{"formula": "ordered W₀.₈₇₅Mo₀.₁₂₅", "sg": "Im-3m", "case": "neutral point defect Va_W (next to 2 Mo and 6 W), 32-atom cell, Mo-rich", "xc": "r2SCAN+SOC", "remark": "doubtful: it includes the strain energy of another functional's geometry", "formation enthalpy [eV]": 3.58}
{"formula": "TiCo₆Si₅", "sg": "P2/m", "case": "neutral point defect Va_Si (8-fold site), 48-atom cell, from the pure elements", "xc": "DFT (PBEsol)", "formation enthalpy [eV]": 0.45}
{"formula": "SrAl₂As₂", "sg": "R-3m", "case": "neutral point defect Va_Al, 35-atom cell, from the pure elements", "xc": "HSE06 hybrid DFT", "remark": "doubtful: it includes the strain energy of another functional's geometry", "formation enthalpy [eV]": 2.59}
{"formula": "SnSi2Ge3", "sg": "P-4m2", "case": "neutral Ge vacancy (site 4 of 4), 24-atom cell, from the pure elements", "xc": "r2SCAN+rVV10", "remark": "doubtful: it includes the strain energy of another functional's geometry", "formation enthalpy [eV]": 1.41}
{"formula": "Ag₆TeO₈", "sg": "R-3", "case": "neutral point defect Va_Ag, 30-atom cell, from the pure elements", "xc": "r2SCAN meta-GGA", "remark": "doubtful: it includes the strain energy of another functional's geometry", "formation enthalpy [eV]": 0.46}
{"formula": "Hf₄VC₅", "sg": "I4/mmm", "case": "neutral point defect Va_Hf (site 2 of 2), 50-atom cell, from the pure elements", "xc": "HSE06 hybrid DFT", "remark": "doubtful: it includes the strain energy of another functional's geometry", "formation enthalpy [eV]": 9.17}
{"formula": "Nb₄Ru₅Zn", "sg": "P4/mmm", "case": "neutral point defect Nb_Ru (next to 8 Nb and 6 Ru), 40-atom cell, from the pure elements", "xc": "MACE-MPA-0 (machine-learned potential)", "formation enthalpy [eV]": -0.18}
{"formula": "Hf₃Rh₂NiInAl₂", "sg": "Cm", "case": "neutral point defect Va_Al, 27-atom cell, from the pure elements", "xc": "PET-MAD-S 1.6 (machine-learned potential)", "formation enthalpy [eV]": 2.94}
{"formula": "ordered Si₀.₅Sn₀.₅", "sg": "Fmmm", "case": "neutral point defect Va_Si, 32-atom cell, Sn-rich", "xc": "DFT (PBEsol)", "formation enthalpy [eV]": 1.11}
{"formula": "LuPdAs", "sg": "P31m", "case": "neutral point defect Pdᵢ, 27-atom cell, from the pure elements", "xc": "PET-MAD-S 1.6 (machine-learned potential)", "formation enthalpy [eV]": 2.03}
{"formula": "Nb₆RuIn", "sg": "Pm-3", "case": "neutral point defect Va_Ru, 32-atom cell, from the pure elements", "xc": "SevenNet-l3i5 (machine-learned potential)", "formation enthalpy [eV]": 3.66}
{"formula": "InCoTiSe3", "sg": "P21/m", "case": "neutral In interstitial, 36-atom cell, from the pure elements", "xc": "r2SCAN meta-GGA", "remark": "doubtful: it includes the strain energy of another functional's geometry", "formation enthalpy [eV]": 0.83}